CH₂CHCH₂ adsorbed on Ir(211) with an O precoverage of 3.7 nm⁻², simulation cell of 1.09 nm² in the surface plane
functional: rev-vdW-DF2
minimum bond length from adsorbed-species carbon to surface iridium: 2.15 Å
maximum C–H bond distance in the adsorbate: 1.10 Å
max. C-C bond length (adsorbate): 1.46 Å